Calculated properties

crystal & case & theory & remark & result \\
\hline
amorphous InGaZnO4 (cooled at 270 K/ps) & O atom (of a hydroxyl; neighbours Zn at 2.00 Å (which has 5 O), Ga at 2.05 Å (6 O), In at 2.25 Å (6 O); H at 0.975 Å; 0.97 Å from the defect) at interstitial H (charge -1; as a hydroxyl; nearest metals Zn at 2.5 Å, Ga at 2.8 Å, In at 2.9 Å, Zn at 3.0 Å and Ga at 3.1 Å) & r²SCAN ΔSCF & a learned potential made the glass; metals trap two of the electrons, and in HSE06 such forms are almost never as stable as charge +1; includes a lasting rearrangement of the glass; without the cell's charged background, about 0.2 eV higher per unit of positive charge & XPS chemical shift ΔE$_b$ of the O 1s level relative to its mean in the defect-free film 1.53 eV \\
hydroxylated m-HfO$_2$(-111) with terminal and bridging OH coverages of 2.3 and 2.3 nm⁻² & O atom (bonded to C and Hf) of intact adsorbed Hf(OMe)4, adsorbate coverage of 0.76 per nm² & HSE06 ΔSCF on r²SCAN+rVV10 geometries & not checked against measurements; a bond of the surface opens & O 1s core-electron binding energy shift (ΔCEBE) relative to O bonded to both C and Hf in gas-phase tetramethoxyhafnium -0.34 eV \\
model 2 of the SiO$_2$/Si(001) interface & O atom (bonded to 2 Si at 1.64 to 1.66 Å with an angle of 137°; 2.9 Å from the defect's centre; 1.2 Å into the amorphous SiO2 from the interface) at a regular Si-Si bond with added NH (charge 0; 1.4 Å into the Si from the interface) in a stack & PBEsol ΔSCF on HSE06 geometries & atoms' shifts narrowly missed their lab check; one small model of the interface & ΔBE (O 1s, same atom, with defect minus without) 0.16 eV; O 1s chemical shift due to initial-state effects, relative to the same atom in the defect-free system 0.23 eV; final-state contribution to the O 1s core-level shift relative to the same atom without the defect -0.07 eV \\
amorphous SiO$_2$ with a surface OH density of 4.1 nm⁻² & O atom (in C4H11O2Si; bonded to C and Si) of the adsorbed product of the step O-Si(nPr)(OMe)2* + H2O → O-Si(nPr)(OH)(OMe)* + MeOH (earlier: Si(nPr)(OMe)3 binds at O-H and loses OMe as MeOH), adsorbate coverage of 0.69 per nm² & HSE06 ΔSCF on r²SCAN+rVV10 geometries & not checked against measurements; one small patch, and a learned potential made the glass; the surface is metastable, as it has a lower form; the product may have lower forms & core-level O 1s binding-energy shift (relative to O bonded to C and Si in gaseous Si(nPr)(OMe)3) -0.02 eV \\